crystal, space group, case, functional, remark, result
Ti2Nb5, "C2/m, #12", -, DFT (PBE), -, DOS near EF (about ±0.2 eV) 1.575 states/eV per atom
PtPdNi2Si2Ge2, "Pm, #6", -, DFT (r2SCAN), -, DOS near EF (about ±0.2 eV) 0.342 states/eV per atom
ScNbPSe2, "R3m, #160", in the unit cell of ScNbPTe2, r2SCAN+rVV10, -, DOS near EF (about ±0.2 eV) 0.440 states/eV per atom
PtPd2, "P-3m1, #164", -, AM05, -, DOS near EF (about ±0.2 eV) 1.915 states/eV per atom; ⟨vF⟩ 3.113 10⁵ m/s
Ti2Ta2Co5Ni, "P4mm, #99", -, DFT (LDA), -, DOS near EF (about ±0.2 eV) 1.358 states/eV per atom; electron spin polarization in an energy window around EF -3.18 %; maximum atom-resolved spin moment 0.213 Bohr magnetons
ordered W0.5Mo0.5N, "P-3m1, #164", -, DFT (PBE), -, DOS near EF (about ±0.2 eV) 0.445 states/eV per atom; ⟨vF⟩ 7.243 10⁵ m/s
Cr3Ga, Pm-3n, -, DFT (PBEsol), -, DOS near EF (about ±0.2 eV) 0.689 states/eV per atom
Al2Ni, "P-3m1, #164", -, DFT (r2SCAN), -, DOS near EF (about ±0.2 eV) 0.374 states/eV per atom
RhCo, "R-3m, #166", -, PW91, -, DOS near EF (about ±0.2 eV) 1.576 states/eV per atom; ⟨vF⟩ 3.472 10⁵ m/s; electron spin polarization in an energy window around EF -22.78 %; maximum atom-resolved spin moment 1.781 Bohr magnetons
MoReS2Se2, "P-6m2, #187", biaxially strained by +1% in the (0001) plane, DFT (PBE), -, DOS near EF (about ±0.2 eV) 0.561 states/eV per atom
NaCl-type LaS, -, -, DFT (PBE), -, DOS near EF (about ±0.2 eV) 0.588 states/eV per atom; ⟨vF⟩ 6.772 10⁵ m/s; isotropically averaged Drude plasma energy 5.676 eV; orientation-averaged ρλ product 11.25 10⁻¹⁶ Ω m²
ordered ReS0.5Se1.5, -, two-dimensional (2D) nanosheet, DFT (LDA), -, DOS near EF (about ±0.2 eV) 0.231 states/eV per atom
Cd2SbBr, "P3m1, #156", in the unit cell of Cd2AsBr, DFT (LDA), -, DOS near EF (about ±0.2 eV) 0.172 states/eV per atom
VS2, -, two-dimensional (2D) nanosheet, DFT (LDA), -, DOS near EF (about ±0.2 eV) 0.624 states/eV per atom; electron spin polarization in an energy window around EF -17.28 %; maximum atom-resolved spin moment 0.617 Bohr magnetons
HfMo3N4, P2/m, "-3% biaxial strain in the (001) plane, other dimensions held", DFT (PBE), -, DOS near EF (about ±0.2 eV) 0.414 states/eV per atom; ΔE vs. the undeformed cell 46.33 meV atom⁻¹; direction-averaged in-plane stress σip (positive for tension) -25.03 GPa
Ti3Fe5, Im-3m, -, DFT (r2SCAN), doubtful, DOS near EF (about ±0.2 eV) 0.449 states/eV per atom; electron spin polarization in an energy window around EF -24.61 %; maximum atom-resolved spin moment 2.655 Bohr magnetons